Simulation summary

formula & symmetry & system & theory & remark & result \\
\hline
monoclinic HfO$_2$ & - & Zr$_{\mathrm{Hf}}$-Zr$_{\mathrm{Hf}}$ complex, charge -1, spin 1/2, about C1 symmetry, nucleus: Zr with 7 O at 2.10 to 2.27 Å, part of the defect, 3.29 Å from the atom with the most spin & PBEsol on HSE06 geometries & hardly checked against measurements for such a metal; much of the isotropic part may be the PAW potential's error; the isotropic part is numerically unsure by about 3 MHz; the orbital term is left out, and may be large; the isotropic part lacks core polarization & isotropic hyperfine parameter a for zirconium-91 30.3 MHz \\
β-Si3N4(0001) with 6.0 NH2 and 6.0 NH per nm² & - & etch step (*N)2(*NH)Si(NH2) + HCl(g) + H2O(g) → (*N)2(*NH)SiCl + H2O(g) + NH3(g) (HCl replacing NH2, with H2O as the proton's relay), 1.50 nm² cell & rev-vdW-DF2//r2SCAN+rVV10 & not checked against measurements; a proton is already shared or passed in the adsorbed state & combined adsorption energy of the two reactant molecules before reaction (negative = exothermic) -1.65 eV \\
TaSi$_2$ & P6$_2$22, No. 180 & vacancy-mediated K diffusion, Si-site substitutional–vacancy pair, vacancy also on the Si site & RPBE on r2SCAN geometries & not checked against measurements & impurity–vacancy binding energy (positive if attractive) 1.89 eV \\
Si$_{0.5}$Ge$_{0.5}$(100) (2×1) reconstruction with one Cl on each atom of the dimers & - & etch step (*Ge)SiCl3 + Cl(g) → *Ge• + SiCl4(g) (Cl• breaking the last Si-Ge back bond, from the Si side; once the site has reacted with 2 Cl2), at a site where one Si atom starts bonded to Cl at 2.07, Cl at 2.07, Cl at 2.09, Cl at 2.68, Ge at 2.55 Å, 1.22 nm² cell & transition-state theory on HSE06-D3(BJ)//r2SCAN+rVV10 & this method missed its lab check on barriers; includes the strain of a crowded layer; one random arrangement of the alloy; semilocal DFT tends to lower or remove radicals' barriers & log10 k$_{ads}$→TS (s⁻¹) at 25 °C, adsorbed state as reactant 3.1; log10 k$_{ads}$→TS (s⁻¹) at 250 °C, adsorbed state as reactant 7.1; log10 k$_{ads}$→TS (s⁻¹) at 600 °C, adsorbed state as reactant 9.3 \\
a-In-Ga-O (cation ratio In:Ga = 1:5) & - & Ga atom (bonded to 4 O; to 5 O without the defect; 3.81 Å from the defect) at an O vacancy holding one H (charge +1; as H on metal; the missing O was bonded to 3 Ga; nearest metals Ga at 2.0 Å, Ga at 2.1 Å, Ga at 2.2 Å, In at 3.5 Å and In at 3.7 Å) & HSE06 on r2SCAN geometries & such values missed their lab check; a learned potential made the glass & NQCC C_Q for Ga-71 29.2 MHz \\
Si & - & Pt$_{\mathrm{Si}}$-Se$_{\mathrm{Si}}$ complex, charge +1, spin 1/2, about C1 symmetry, nucleus: Pt with 3 Si at 2.32 to 2.34 Å and 1 Se at 2.52 Å, part of the defect and with the most spin & HSE06 & transition-metal guests' couplings missed their lab check; sensitive to the k-mesh; rough, as it's sensitive to the k-mesh; the orbital term is left out, and may be large & ¹⁹⁵Pt dipolar hyperfine constant A$_{dip}$ (A$_∥$ = A$_{iso}$ + 2A_dip) 299 MHz \\
pristine Ag(111) & - & ordered monolayer of the phosphonic acid C6H7O3P (R-PO(OH)2 → RPO3H* + ½ H2, R = phenyl) & optB88-vdW on rev-vdW-DF2 geometries & not checked against measurements; a small difference, which magnifies errors & ΔE$_{rxn}$ per additional molecule for a coverage change from 3.47 to 3.97 nm⁻² (exothermic if negative) -2.6 eV; ΔE$_{rxn}$ per additional molecule for a coverage change from 3.97 to 4.63 nm⁻² (exothermic if negative) -2.1 eV \\
W & Pm$\bar{3}$n, No. 223 & vacancy-mediated Sn diffusion, W-site substitutional–vacancy pair, vacancy also on the W site & PBEsol on r2SCAN geometries & the same calculation in r2SCAN missed its lab check on differences between solutes & activation energy of diffusion with equilibrium vacancies 6.18 eV; Q at fixed vacancy concentration 2.43 eV \\
the reaction Hf(N(CH3)2)2(NH3)* → Hf(N(CH3)2)2* + NH3* on Hf/N-terminated HfN(100) & - & - & r2SCAN+rVV10//rev-vdW-DF2 & the same calculation in rev-vdW-DF2 missed its lab check; only an estimate, as no saddle converged & barrier height from the adsorbed reactant to the transition state 0.99 eV \\
oxygen-vacancy–nitrogen complex near the interface of HfO$_2$-capped GaN(0001) & - & 0.8 Å deep in a-HfO$_2$ on Ga-face GaN (0001), interface 1 & HSE06 & one site in one model; includes a wider rearrangement of the stack; a lower structure may be missing; not checked against measurements & E$_{bind}$ of N (isolated-atom reference, positive = stable against loss of the atom), same charge +2 with and without the atom 3.23 eV; E$_b$ vs. free N atom (E$_F$ = E$_V$ of GaN, positive when bound) 3.90 eV; binding energy with respect to free atomic nitrogen for a mid-gap Fermi level in GaN (positive means favourable) 4.69 eV \\
an As dangling bond (backed by two Ga and one In) with added OH near the interface of Al2O3 on In0.5Ga0.5As(110) & - & 0.6 Å into the In0.5Ga0.5As from interface 1, the upper (110) face of In0.5Ga0.5As against Al2O3 & HSE06 & one site in one model; the passivant doesn't stay bonded at the defect; the defect moves or rebonds away from this site; its depth differs with its charge & net magnetic moment (spin only) in charge state -2 0.00 μ_B \\
hydroxylated α-Al2O3(0001), with 15.3 bridging OH per nm² & - & reaction O-H* + SiF4 → O-SiF3* + HF (first ligand exchange), 1.37 nm² cell & r2SCAN+rVV10 & - & highest occupied level of the slab relative to the vacuum level before the reaction -5.57 eV; position of the initial slab's lowest empty electronic state relative to E$_{vac}$ -0.60 eV; slab HOMO energy vs. vacuum after reaction (any gas-phase product removed) -6.25 eV; vacuum-referenced LUMO level of the slab after the step and desorption of any gaseous product -0.92 eV \\
pristine Pt(111) & - & ordered monolayer of the carboxylic acid C7H6O2 (R-COOH → RCOO* + ½ H2, R = phenyl), Γ = 3.75 molecules nm⁻², 1/cell & rev-vdW-DF2 & this kind of calculation missed its lab check; such changes were mostly too negative & work function shift relative to the uncoated surface -2.09 eV \\
SiO$_2$ film on the Si(110) substrate & - & interstitial H (charge -1; 0.3 Å into the Si from the interface; nearest its centre are H at 0.0 Å, Si at 1.6 Å and O at 2.3 Å) in a stack & PBEsol on HSE06 geometries & atoms' shifts narrowly missed their lab check; one small model of the interface & Si 2p ΔBE due to the defect (initial state, single atom, r = 1.6 Å from the defect centre) -0.76 eV; O 1s ΔBE due to the defect (initial state, single atom, r = 2.3 Å from the defect centre) -0.87 eV; O 1s ΔBE due to the defect (initial state, single atom, r = 2.7 Å from the defect centre) -0.35 eV; Si 2p ΔBE due to the defect (initial state, single atom, r = 2.7 Å from the defect centre) -0.57 eV; defect-induced initial-state Si 2p binding-energy shift averaged over 2 atoms 2.8 Å from the defect center -0.55 eV; defect-induced initial-state Si 2p binding-energy shift averaged over 2 atoms 2.9 Å from the defect center -0.36 eV \\
Ru(0001), with a quarter layer of O in hcp hollows (2×2) & - & surface Ru atom (bonded to H and 9 Ru, and to Si of the adsorbate; 1.2 Å below the adsorbate-free surface's top heavy atom) beside intact adsorbed SiH3(NEt2), coverage 0.99 per nm² & r2SCAN on r2SCAN+rVV10 geometries & at best metastable, as a reacted form is lower & Q$_{Bader}$ of Ru (ground state) -0.02 e; Bader charge on Ru in the core-hole state, including the charge of the hole -0.31 e \\
gaseous GeCl3(OH) & - & name: trichloro(hydroxy)germane & binary-encounter-Bethe (BEB) theory on G0W0 levels//ωB97X-D3(BJ) & not checked against measurements & Maxwellian-averaged ionization rate coefficient at an electron temperature of 2 eV 1.8e-16 m³/s; Maxwellian-averaged ionization rate coefficient at an electron temperature of 3 eV 2e-15 m³/s; Maxwellian-averaged ionization rate coefficient at an electron temperature of 5 eV 1.6e-14 m³/s; Maxwellian-averaged ionization rate coefficient at an electron temperature of 10 eV 9.3e-14 m³/s \\
gaseous IrCp(thf) & - & name: (cyclopentadienyl)(tetrahydrofuran)iridium & G0W0@ωB97X-D3(BJ)//ωB97X-D3(BJ) & not checked against measurements; a ground state's spin is unsure & ionisation energy of occupied level 25, counted from the highest, degenerate levels grouped 20.5 eV; ionisation energy of occupied level 26, counted from the highest, degenerate levels grouped 20.5 eV; ionisation energy of occupied level 27, counted from the highest, degenerate levels grouped 21.9 eV; ionisation energy of occupied level 28, counted from the highest, degenerate levels grouped 24.5 eV; ionisation energy of occupied level 29, counted from the highest, degenerate levels grouped 25.7 eV; ionisation energy of occupied level 30, counted from the highest, degenerate levels grouped 26.3 eV \\
Mg+Ta co-substituted rocksalt GaN (cation-site fractions: 8.33% Mg, 4.17% Ta) & - & zero external stress, random alloy modelled by one Ga$_{42}$Mg$_4$Ta$_2$N$_{48}$ SQS & LDA & not checked against measurements & a 4.206 Å \\
VN & P$\bar{6}$m2, No. 187 & vacancy-mediated Ni diffusion, V-site substitutional–vacancy pair, vacancy also on the V site & PBEsol on r2SCAN geometries & the same calculation in r2SCAN missed its lab check & Q at fixed vacancy concentration 2.03 eV \\
alpha-quartz SiO2 & P3221 & S on O's site next to Zr on Si's site, net spin 1 μB at charge -1 and 0 μB at charge -2 & HSE06 & it has rearranged away from the named sites & charge-state transition level (-/2-) referenced to the VBM 7.09 eV; charge-state transition level (-/2-) under the CBM 0.74 eV \\
single W adatom at a close-packed step on vicinal Rh(100) & - & - & transition-state theory on RPBE with PBEsol's prefactor & the same calculation in r2SCAN+rVV10 missed its lab check on barriers; the adatom is metastable, as it's lower once it enters or rearranges the surface; the prefactor is assumed, and may be tenfold off & frequency per pathway of exchange descent at the step edge at 25 °C 3.9e+06 s⁻¹; frequency per pathway of exchange descent at the step edge at 100 °C 5.6e+07 s⁻¹; frequency per pathway of exchange descent at the step edge at 250 °C 1.2e+09 s⁻¹; frequency per pathway of exchange descent at the step edge at 400 °C 6.5e+09 s⁻¹ \\
amorphous Ga$_2$O$_3$ & - & O atom (bonded to 3 Ga at 1.85 to 2.05 Å), sample 8, generated by quenching, no defect introduced & LAK on r2SCAN geometries & such values missed their lab check; a learned potential made the glass & oxygen-17 quadrupolar coupling C_Q 5.81 MHz \\
gas-phase dissociative ionization e⁻ + GeCl(NMe2) → GeCl + NMe2⁺ (rearranged) + 2 e⁻ & - & - & ωB97M-V//ωB97X-D3(BJ) & not checked against measurements & 0 K thermochemical limit for the reaction 9.03 eV \\
a-Ga-Zn-O (cation ratio Ga:Zn = 1:2) & - & Zn atom (bonded to 4 O; to 5 O without the defect; 3.77 Å from the defect) at an O vacancy holding two H (charge 0; as two H on metals; the missing O was bonded to 1 Ga and 3 Zn; nearest metals Ga at 1.8 Å, Zn at 2.1 Å, Zn at 2.2 Å, Zn at 3.1 Å and Zn at 3.2 Å) & r²SCAN & such values missed their lab check; a learned potential made the glass; includes a lasting rearrangement of the glass & ⁶⁷Zn quadrupole coupling constant (C_Q) -16.4 MHz; asymmetry η$_Q$ of the quadrupole coupling tensor 0.80 \\
an extra Li atom in amorphous GeSe & - & charge +1, mean over cells & HSE06 on r2SCAN geometries & not checked against measurements; a learned potential made the glass & ΔE‡ for 10 Å migration from the lowest-energy site 0.58 eV \\
gaseous Fe(dmbd)(CO)3 & - & name: tricarbonyl(2,3-dimethylbutadiene)iron & G0W0@ωB97X-D3(BJ)//ωB97X-D3(BJ) & not checked against measurements & ionisation energy of occupied level 19, counted from the highest, degenerate levels grouped 16.7 eV; ionisation energy of occupied level 20, counted from the highest, degenerate levels grouped 18.6 eV; ionisation energy of occupied level 21, counted from the highest, degenerate levels grouped 19.0 eV; ionisation energy of occupied level 22, counted from the highest, degenerate levels grouped 20.1 eV; ionisation energy of occupied level 23, counted from the highest, degenerate levels grouped 21.7 eV; ionisation energy of occupied level 24, counted from the highest, degenerate levels grouped 23.0 eV \\
prereaction complex for the ligand exchange AlF$_3$(g) + GeH$_4$(g) → AlHF$_2$(g) + GeH$_3$F(g) & - & spin multiplicity 1 & ωB97X-D3(BJ) & - & entropy with respect to the infinitely separated reactants (298 K, 1 bar) -106.5 J/(mol K); Al–Ge bond length (additional bond between the reactants) 3.00 Å; bond order (Mayer) of the additional Al···Ge bonding interaction between the reactants 0.18; net charge of the first reactant fragment from Hirshfeld population analysis -0.25 e \\
amorphous Na2Si2O5 & - & reaction Na-O + NH3 → Na-NH2 + H-O of one molecule with one Na-O bond, at one 2.33 Å bond picked as typical, with the attacked Na bonded to 5 O, and the leaving O to 1 Si and 3 Na at angles of 94°, 101° and 113° to the bond, at the transition state & r2SCAN+rVV10 & a learned potential made the glass; other bonds change too; the attacked bond doesn't fully break & imaginary frequency (rest of the glass fixed) 269 cm^-1; Na–O distance (attacked atom to leaving atom) 2.55 Å; separation between the Na under attack and the incoming molecule's N 2.25 Å; distance between the attacking molecule's nitrogen and the transferring hydrogen 2.57 Å; r(leaving O···transferred H) 0.98 Å \\
IrO$_2$ & P4$_2$/mnm, No. 136 & C interstitial migration, C on the O site with that O atom displaced, slowest direction, in the (001) plane & r2SCAN+rVV10 + harmonic transition-state theory on rescaled r2SCAN geometries and vibrations & not checked against measurements; most of the impurity would be trapped at vacancies, so a measured diffusivity would be lower & log₁₀ D (D in m²/s) at 100 °C -31.8; log₁₀ D (D in m²/s) at 400 °C -20.6; log₁₀ D (D in m²/s) at 800 °C -15.5; diffusion activation energy Q (from the slope of the Arrhenius plot at 400 °C) 1.84 eV; log10 of the diffusion pre-exponential factor D$_0$ (m²/s) at 400 °C -6.8 \\
monoclinic ZrO$_2$ & P2$_1$/c, No. 14 & F$_{\mathrm{O}}$-N$_{\mathrm{O}}$ complex, charge -1, spin 1/2, on the O site with 4 Zr at a mean 2.21 Å and the O site with 3 Zr at a mean 2.09 Å, about C1 symmetry, nucleus: Zr with 6 O at 2.10 to 2.30 Å and 1 F at 2.18 Å, with the most spin & DD-PBE0 on HSE06 geometries & hardly checked against measurements for such a metal; the orbital term is left out, and may be large; the isotropic part lacks core polarization & ⁹¹Zr anisotropic hyperfine coupling constant b (A∥ = a + 2b) -10.5 MHz \\
near-interface oxygen vacancy in the Al$_2$O$_3$/In-terminated InAs(001) stack & - & 1.8 Å into the amorphous Al2O3 from interface 2, the lower cation-terminated (001) face of InAs against Al2O3, at a site bonded to 3 Al & HSE06 & one site in one model; the defect moves or rebonds away from this site & net magnetic moment (spin only) in charge state +2 0.00 μ_B; shortest Al-Al distance across the vacancy in charge state +2 2.58 Å \\
AlN (wurtzite), B content 4.17% and Gd content 4.17% of cation sites & - & zero stress, one Al$_{44}$B$_2$Gd$_2$N$_{48}$ SQS supercell, coherent switching path through the planar layered-hexagonal structure & LDA & not checked against measurements & ΔE$_{sw}$ (switching barrier) 237.3 meV per formula unit; end-point energy difference of the switching path (final minus initial) at fixed dopant arrangement -4.0 meV per formula unit \\